Calculations on the monoclinic LaCuS₂ (111̄) surface in No. 14 with r²SCAN yield a surface formation energy of 0.47 J m-2.

Calculations on tetragonal TiVO₄ in No. 82 with r2SCAN+U yield a theoretical bandgap of 0.84 eV.

With r²SCAN, we obtain for hexagonal Mn₂Ni₃Si in No. 194 a mass density of 7.29 g cm⁻³, an energy relative to the most stable decomposition products of 4 meV atom⁻¹, an atomization energy per atom of 4.62 eV/atom and a total density of states (TDOS) at E_F of 0.55 per eV per atom.

Calculations on orthorhombic CsAg₂VSeS₃ in No. 40 (elements: metals) with r2SCAN+rVV10 yield a minimum anti-site pair energy of 1.35 eV.

With r²SCAN, we obtain for the monoclinic CaLa₂ZrO₆ (010) surface in No. 14 a non-dissociative H₂ adsorption energy with the r2SCAN functional of -0.14 eV.

With r²SCAN, we obtain for the orthorhombic PbLu₂S₄ (100) surface in No. 62 a non-dissociative H₂ adsorption energy with the r2SCAN functional of -0.16 eV.

With r²SCAN, we obtain for tetragonal Ru₂MnIn in No. 139 (remark: the magnetic order is undecided) a magnetization M of 0.89 μ_B/atom.

With r2SCAN+rVV10, we obtain for rhombohedral Pb₂NbSe₂ in No. 160 a mean atomic volume of 25.4 Å^3/atom.

Calculations on tetragonal Ba₂ZnH₂O₂ in No. 139 with HSE yield a magnetization M of 0.00 μ_B/atom.

With r²SCAN, we obtain for rhombohedral SnGe₂Si in No. 160 an E_form of 0.09 eV/atom.

With r²SCAN, we obtain for the monoclinic V₃Ni₁₀Al (112̄) surface in No. 12 a surface formation energy of 2.26 J m-2.

Calculations on cubic CsIr₂O₆ in No. 227 with r²SCAN yield an E_form of -1.04 eV/atom.

With r²SCAN, we obtain for the tetragonal HfZn₂Al (001) surface in No. 123 a surface formation energy of 1.81 J m-2.

Calculations on cubic Ti₄Pt₄Ge₃Sb in No. 215 with r²SCAN (remark: the magnetic order is undecided) yield a max. atomic moment of 0.30 μ_B, a net magnetization of 0.05 T, an unsigned degree of spin polarisation at E_F of 94 % and an energy change from FM to the most stable non-FM ordering of 3 meV per magnetic atom.

Calculations on rhombohedral In₄Ga₃O₉(AsO₄) in No. 148 with r²SCAN yield a shear modulus G of 50 GPa and a Young's modulus of elasticity of 130 GPa.

With PET-MAD corrected by r2SCAN, by classical dynamics, we obtain for rhombohedral YCu₃S₃ in No. 148 (element: Cu, temperature: 600, vacancies: 0) a log₁₀ D*_Cu (600 K, perfect crystal, value or upper limit) of -7.92 log₁₀ of cm²/s and a log₁₀ σ_Cu (ionic, 600 K, perfect crystal, MD with DFT-corrected potential, value or upper limit) of -2.94 S/cm.

Calculations on the point defect Heᵢ in cubic Nb₃Al₂C in No. 213 with r²SCAN yield a binding energy (BE) of one additional He atom of -4.13 eV, a V(host + one He atom) − V(host) of 6.2 Å^3 and a change in total magnetic moment of the cell on adding one He atom of 0.00 μ_B.

With r²SCAN, we obtain for the hexagonal K₇AsTeS (101̄0) surface in No. 186 a non-dissociative NH₃ adsorption energy with the r2SCAN functional of -0.57 eV.

With r²SCAN, we obtain for rhombohedral NaTbS₂ in No. 166 a mass density of 4.47 g cm⁻³ and an energy relative to the most stable decomposition products of -146 meV atom⁻¹.

With r²SCAN, we obtain for the orthorhombic La₂AlRhO₆ (011) surface in No. 26 (remark: may be polar) a surface formation energy of 1.65 J m-2.

Calculations on the monoclinic Se₂S (111) surface in No. 5 with r2SCAN+rVV10 yield a surface formation energy of 0.26 J m-2.

Calculations on the monoclinic Sr₂Sc₂O₅ (201̄) surface in No. 12 with r²SCAN (remark: perhaps lowered by a distortion) yield a surface formation energy of 0.90 J m-2.

With r2SCAN+rVV10, we obtain for orthorhombic CsLi₂I₃ in No. 63 a total (electronic + ionic) dielectric constant ε_0 for screening of a point charge of 9.3.

Calculations on V14Ge7C8 in P-6m2 with r²SCAN yield an E_form of -0.51 eV/atom.

Calculations on interstitial H in Cd3Sn2TeI4Br4 in P-3m1 with the study of a defect (r2SCAN+rVV10, against HSE06's band edges) yield a ΔE_f of the defect at midgap under optimal growth conditions for its formation of 1.17 eV.

With r²SCAN, we obtain for tetragonal Na₂MgPd₂ in No. 139 an E_form of -0.32 eV/atom.

With r²SCAN, we obtain for the (011) surface of Ni2Pt9CuZn3Al in Pmmm (remark: on the NiPt5ZnAl side of (011), with the saddle 0.11 eV below the gas) a DFT-r2SCAN reaction barrier for H₂O dissociation starting from the free molecule and clean surface of 0.00 eV.

With r²SCAN, we obtain for tetragonal ThB₂C₂ in No. 127 a magnetization M of 0.00 μ_B/atom.

With r2SCAN+U, we obtain for Ge2VO6 in Cmmm a Gibbs free energy change for converting adsorbed OH to adsorbed O of 0.69 eV and an OH adsorption free energy of 0.56 eV.

Calculations on monoclinic Fe₈Ga in No. 12 with r²SCAN yield an E_form of -0.06 eV/atom.

Calculations on monoclinic WIr in No. 10 with r²SCAN yield an E_form of -0.26 eV/atom.

With r²SCAN, we obtain for the cubic ScMgPt₂ (110) surface in No. 225 a surface formation energy of 1.30 J m-2.